Calculated properties

Calculations on zinc diffusing interstitially in cubic BN in #216 (zinc-blende, doubly positive) with DFT-HSE06 yield a migration barrier (in all three dimensions) of 1.67 eV.
With RPA+ on HSE06's orbitals, we obtain for Fe migration by the interstitial mechanism in HfO2 (polar orthorhombic, charge +3, unpaired electrons: 1) (remark: If the spin changes on the way, to 5 unpaired electrons, the barrier in r2SCAN could be as low as 2.20 eV; If the spin changes on the way, to 5 unpaired electrons, the barrier in HSE06 could be as low as 2.04 eV; If the spin changes on the way, to 3 unpaired electrons, the barrier in r2SCAN in the smaller cell could be as low as 2.30 eV; this method missed its lab check) a migration barrier (along [0 0 1]) of 3.38 eV.
Calculations on Ag migration by the interstitial mechanism in SnO (tetragonal, charge +1) with DFT-HSE06 (remark: this method missed its lab check) yield a migration barrier (within the (0 0 1) plane) of 0.43 eV.
With DFT-HSE06, we obtain for vacancy-assisted diffusion of substitutional antimony on silicon sites in cubic SiC in #216 (3C, singly positive, unpaired electrons: 2) a migration barrier (in all three dimensions) of 6.44 eV and a top of the highest hop in which the guest moves of 5.53 eV.
With HSE06 on a learned potential's paths, we obtain for V_O migration in tetragonal Ba7SrTi8O24 in #107 (ion charge: -2, path: the easiest) a migration barrier of 0.56 eV.
With RPA+ on HSE06's orbitals, we obtain for phosphorus diffusing interstitially in In2O3 (bixbyite, net charge +5) (remark: r2SCAN's barrier changed by -0.57 eV from the smaller supercell to the larger, so it may not be converged in the cell's size; r2SCAN's value in the smaller cell, where this and the later corrections are taken, differs from the larger cell's by 0.26 eV; this method missed its lab check) a migration barrier (in all three dimensions) of 1.96 eV.
Calculations on gold diffusing interstitially in cubic MgO in #225 (rock-salt, singly negative) with DFT-HSE06 yield a migration barrier (in all three dimensions) of 0.94 eV.
Calculations on Se migration by the vacancy mechanism in GaP in F-43m (zinc-blende, on P's site, paired with a vacancy of P, charge -2) with DFT-r2SCAN yield a migration barrier (in all three dimensions) of 3.08 eV and a top of the highest hop in which the guest moves of 2.71 eV.
With RPA+ on HSE06's orbitals, we obtain for magnesium diffusing interstitially in GaAs (zinc-blende, doubly positive) a migration barrier (in all three dimensions) of 0.86 eV.
Calculations on F migration by the interstitial mechanism in SnO2 (rutile, charge +1) with DFT-r2SCAN (remark: this method missed its lab check) yield a migration barrier (along [1 1 0]) of 1.61 eV.
With DFT-HSE06, we obtain for V_O migration in LaAlO3 (rhombohedral, doubly positive) (remark: not checked against measurements) a migration barrier (one hop, over the shortest distance, 2.68 Å) of 0.61 eV.
Calculations on oxygen diffusing interstitially in InP (zinc-blende, net charge 0) with DFT-r2SCAN yield a migration barrier (in all three dimensions) of 2.27 eV.
Calculations on V_O migration in Al2O3 (θ-phase, doubly positive) with RPA+ on r2SCAN's orbitals (remark: not checked against measurements) yield a migration barrier (one hop, over the third shortest distance, 2.70 Å) of 2.73 eV.
Calculations on gold diffusing interstitially in cubic AlAs in #216 (zinc-blende, singly positive) with DFT-r2SCAN yield a migration barrier (in all three dimensions) of 0.22 eV.
Calculations on germanium diffusing interstitially in AlN (wurtzite, net charge 0) with RPA+ on HSE06's orbitals (remark: r2SCAN's value in the smaller cell, where this and the later corrections are taken, differs from the larger cell's by 0.27 eV; this method missed its lab check) yield a migration barrier (within the (0 0 1) plane) of 1.14 eV.
With CCSD(T) embedded in RPA+, we obtain for O migration by the interstitial mechanism in C (diamond-cubic, charge 0) (remark: HSE06's own value at that k-point differs by 0.53 eV from that with the cell's usual sampling, so the defect's levels disperse or its state differs) a migration barrier (in all three dimensions) of 3.24 eV.
With r2SCAN+rVV10 on a learned potential's paths, we obtain for Cu migration by the interstitial mechanism in BaCuScTe2Se in Cmcm (charge: 1, path: the easiest) a migration barrier of 0.51 eV.
With DFT-HSE06, we obtain for calcium diffusing interstitially in hexagonal ZnO in #186 (wurtzite, doubly positive) (remark: In r2SCAN a form with the displaced host atom further from the guest, or the host further rearranged, lies up to 0.3 eV below the lowest compact form) a migration barrier (within the (0 0 1) plane) of 0.48 eV.
With DFT-r2SCAN, we obtain for hydrogen diffusing interstitially in ZnTe (zinc-blende, singly negative) (remark: this method missed its lab check) a migration barrier (in all three dimensions) of 1.05 eV.
With DFT-HSE06, we obtain for bromine diffusing interstitially in cubic ZnS in #216 (zinc-blende, singly positive) a migration barrier (in all three dimensions) of 0.86 eV.
Calculations on phosphorus diffusing interstitially in SiO2 (α-quartz, singly negative) with DFT-HSE06 (remark: this method missed its lab check) yield a migration barrier (along [0 0 1]) of 1.34 eV.
With DFT-r2SCAN, we obtain for hafnium diffusing interstitially in hexagonal Si3N4 in #176 (β-phase, doubly positive, unpaired electrons: 2) a migration barrier (along [0 0 1]) of 0.63 eV.
Calculations on O migration by the vacancy mechanism in wolframite-type GaTaO4 in P2/c (charge: -2, path: the easiest) with HSE06 on a learned potential's paths yield a migration barrier of 1.34 eV.
With r2SCAN on a learned potential's paths, we obtain for V_S migration in orthorhombic InS in #58 (ion charge: -2, path: the easiest) a migration barrier of 0.62 eV.